{"formula": "KNa7B4O10", "sg": "#1", "xc": "PBE+D3", "calculated band-gap energy [eV]": 3.67}
{"formula": "InAuS3 (indium gold sulfide)", "sg": "#15", "case": "biaxially strained by +2.4% in the (100) plane", "xc": "DFT (PBE)", "calculated band-gap energy [eV]": 0.52}
{"formula": "In2GaAl2Sb5", "sg": "R3m", "xc": "r²SCAN+rVV10", "remark": "doubtful: so small a gap may close between the k-points", "calculated band-gap energy [eV]": 0.07}
{"formula": "ordered Si0.5Ge0.5", "sg": "#11", "case": "biaxially strained by -2.4% in the (001) plane", "xc": "B3LYP", "calculated band-gap energy [eV]": 1.39, "expt.": "Si0.5Ge0.5 (alloy, amorphous): optical gap 1.43 eV (film, hydrogenated a-Si,Ge:H, about 50 at.% Ge, magnetron sputtered, Tauc plot)"}
{"formula": "B2 NbRu", "sg": "#221", "xc": "DFT (PBE)", "calculated band-gap energy [eV]": 0.00}
{"formula": "SrHfO3 (strontium hafnium oxide)", "sg": "#160", "case": "under 5 GPa pressure", "xc": "B3LYP", "calculated band-gap energy [eV]": 5.77, "expt.": "SrHfO3 (cubic perovskite, Pm-3m) at ambient pressure: band gap 6.1 eV"}
{"formula": "RbAu", "sg": "Pm-3m", "case": "+2.25% biaxial strain in the (001) plane", "xc": "HSE06@PBE", "calculated band-gap energy [eV]": 0.52}
{"formula": "Pb2Si3C5", "sg": "#156", "case": "at the lattice parameters of Sn2Si3C5", "xc": "hybrid DFT (HSE06)", "calculated band-gap energy [eV]": 1.21}
{"formula": "ordered Cd0.5Hg0.5Se", "sg": "#156", "case": "biaxially strained by -4.5% in the (11-20) plane", "xc": "hybrid DFT (HSE06)", "remark": "doubtful: the step to a band edge, which was taken from another method's bands, may not hold here", "calculated band-gap energy [eV]": 0.34}
{"formula": "GaAlNAs", "sg": "R3m", "case": "-1% uniaxial strain along [0001]", "xc": "PBE+D3(BJ)", "calculated band-gap energy [eV]": 0.00}
{"formula": "Ge2Sb2S5", "case": "nanosheet", "xc": "DFT (PBE)", "calculated band-gap energy [eV]": 0.66}
{"formula": "GeSi2O6", "sg": "#21", "xc": "HSE06@PBE", "calculated band-gap energy [eV]": 6.57}
{"formula": "ordered In0.75Ga0.25N", "sg": "#8", "xc": "HSE06@PBE", "calculated band-gap energy [eV]": 1.06}
{"formula": "BaCaTi2O6 (barium calcium titanium oxide)", "sg": "#38", "xc": "B3LYP", "calculated band-gap energy [eV]": 3.86}
{"formula": "W2Se3Te", "case": "sheet, +2.25% uniaxial strain in its plane, at right angles to a shortest lattice vector", "xc": "DFT (PBEsol)", "calculated band-gap energy [eV]": 1.28}
{"formula": "SnSSe", "case": "nanosheet, in-plane ε_xx = ε_yy = +2.4%", "xc": "hybrid DFT (HSE06)", "calculated band-gap energy [eV]": 1.86}
{"formula": "YScInN3", "sg": "C2/m", "case": "+1.5% shear strain between [010] and [001]", "xc": "DFT (PBEsol)", "calculated band-gap energy [eV]": 1.14}
{"formula": "Se", "sg": "#152", "case": "biaxially strained by -2.4% in the (0001) plane", "xc": "r²SCAN+D3(BJ)", "remark": "doubtful: it relaxed to a cell whose proportions differ from the given one's by over 8%", "calculated band-gap energy [eV]": 0.94, "expt.": "unstrained Se (P3121): band gap 1.8 eV (0 K)"}
{"formula": "YSc2N3 (yttrium scandium nitride)", "sg": "#123", "case": "biaxially strained by +0.75% in the (100) plane", "xc": "hybrid DFT (HSE06)", "calculated band-gap energy [eV]": 0.86}
{"formula": "TiNbRu4PtAl3", "sg": "#38", "xc": "DFT (r2SCAN)", "calculated band-gap energy [eV]": 0.00}
{"formula": "Pt7NiGe4Si4", "sg": "#6", "case": "biaxially strained by +1.5% in the (001) plane", "xc": "DFT (PBEsol)", "calculated band-gap energy [eV]": 0.00}
{"formula": "Na2PtC2 (sodium platinum carbide)", "sg": "#164", "xc": "DFT (PBE)", "calculated band-gap energy [eV]": 0.30}
{"formula": "Pb3HfTi2O9 (lead hafnium titanium oxide)", "sg": "#65", "case": "under 2 GPa pressure", "xc": "DFT (PBE)", "calculated band-gap energy [eV]": 2.04}
{"formula": "ordered In0.5Sc0.5N", "sg": "#156", "case": "at the lattice parameters of InAlN2", "xc": "HSE03", "calculated band-gap energy [eV]": 2.83}
{"formula": "Y4Sb2S3", "sg": "P-43m", "xc": "DFT (r2SCAN)", "calculated band-gap energy [eV]": 0.17}
{"formula": "HfO2 (hafnium oxide)", "sg": "#205", "xc": "GW (G0W0@PBE)", "calculated band-gap energy [eV]": 5.29, "expt.": "HfO2 (phase not stated): band gap 6.0 eV"}
{"formula": "Li2FeO3 (lithium iron oxide)", "sg": "#36", "xc": "DFT (PBEsol)", "calculated band-gap energy [eV]": 0.25}
{"formula": "Zn2HfSiO6", "sg": "#146", "xc": "HSE06@PBE", "calculated band-gap energy [eV]": 5.40}
{"formula": "AlB5N6", "sg": "Amm2", "case": "at 8 GPa", "xc": "GFN1-xTB (tight binding)", "calculated band-gap energy [eV]": 0.39}
{"formula": "Zr4CoCu", "sg": "I422", "xc": "DFT (PBEsol)", "calculated band-gap energy [eV]": 0.00}
{"formula": "ordered Hf0.75Ti0.25N", "sg": "#25", "case": "-2.25% [001] uniaxial strain", "xc": "DFT (r2SCAN)", "calculated band-gap energy [eV]": 0.00}
{"formula": "MoTeBr", "sg": "F-43m", "xc": "vdW-DF", "calculated band-gap energy [eV]": 0.50}